- YGeS (P4/nmm): PBEsol lowest optical phonon at the zone centre (negative if imaginary) 80.45 cm⁻¹